First-principles data

compound; method; remark; VBO [eV]; ΔEc [eV]
anion-first CdS-on-GaAs heterojunction at a strain of +0.8%; VASP (LAK); positive if it keeps its carrier in the second material; 0.924; -0.242
MgCdTe2 on In2AsSb at +0% strain, anion first; HSE06 with PBE spin-orbit shift and PBE potential alignment; positive if it keeps its carrier in the second material; 0.559; 1.59
InAs grown cation-first on Ga2In2PAs3 that is strained by +1.75%; HSE06 with PBE spin-orbit shift and PBE potential alignment; positive if it keeps its carrier in the second material; -0.0993; -0.252
AlSb on GaSb at +1% strain, cation first; VASP (LAK); positive if it keeps its carrier in the second material; 0.513; 0.524
MgSe grown cation-first on In2PAs that is strained by +0.5%; our DFT code (r2SCAN); positive if it keeps its carrier in the second material; 1.75; 0.943
cation-first AlGaAs2/Ga3InAs4 at +1% strain with Te–Zn pairs; our DFT code (PBE); positive if it keeps its carrier in the second material; -0.386; 1.14
anion-first In4PAs3-on-AlGaSb2 heterojunction at a strain of +0.6%; VASP (LAK); positive if it keeps its carrier in the second material; 0.386; -0.549
ZnCd3S2Te2 on GaSb at +0% strain, cation first; VASP (PBE); positive if it keeps its carrier in the second material; 1.04; -0.493
CdS on Ga3InAs4 at +0% strain, anion first, with Ga–Te pairs; HSE06 with PBE spin-orbit shift and PBE potential alignment; positive if it keeps its carrier in the second material; 1.14; 0.140
InSb grown cation-first on AlGaSb2 that is strained by −1%; our DFT code (LDA); positive if it keeps its carrier in the second material; -0.508; -0.431
AlInP2 grown cation-first on GaInAs2 that is strained by +0%; our DFT code (PBE); positive if it keeps its carrier in the second material; 0.415; 1.05
In2PAs grown cation-first on AlGa3Sb4 that is strained by +0%; HSE06 with PBE spin-orbit shift and PBE potential alignment; positive if it keeps its carrier in the second material; 0.509; -0.782
anion-first ZnCdSe2-on-GaIn3As4 heterojunction at a strain of +0%; VASP (PBE); positive if it keeps its carrier in the second material; 0.281; 0.646
InP on GaIn3As3Sb at −1.2% strain, cation first; VASP (PBE); positive if it keeps its carrier in the second material; 0.472; 0.467